Within r²SCAN, NaLi₃Pt₂Bi₂ [P4̄m2] is found to have an energy of formation of -0.5 eV/atom.
Sr₂MgH₆ [P3̄m1] was studied in r²SCAN, where its energy of formation equals -0.5 eV/atom.
Within r²SCAN, Pb₂YAgSe₄ [C2/m] is found to have an energy of formation of -1.0 eV/atom.
Eu₃Pt₇B₂ [R3̄m] was studied in PBE, where its energy of formation equals -0.9 eV/atom.
Within r²SCAN, Rh₂Au₆Ga₃ [I4/mmm] is found to have an energy of formation of -0.3 eV/atom.
Within r2SCAN+rVV10, Bi₂ZrS₄ [R3̄m] is found to have an energy of formation of -0.8 eV/atom.
As measured, KHSO4 (Pbca) has a formation enthalpy of -1160.6 kJ/mol (298.15 K). potassium bisulfate [P2₁/m] was studied in r2SCAN+rVV10, where its energy of formation equals -1.7 eV/atom.
antiperovskite Sr₃SnO [Pm3̄m] was studied in HSE06, where its energy of formation equals -1.6 eV/atom.
Within r2SCANh, ilmenite potassium metaantimonate is found to have an energy of formation of -1.8 eV/atom.
Within r²SCAN, α-zirconium is found to have an energy of formation of 0.0 eV/atom.
Within PBE, BaLaDyMgS₅ [Cmc2₁] is found to have an energy of formation of -2.0 eV/atom.
Within r²SCAN, ZrCoAl₅ [P4/mmm] is found to have an energy of formation of -0.5 eV/atom.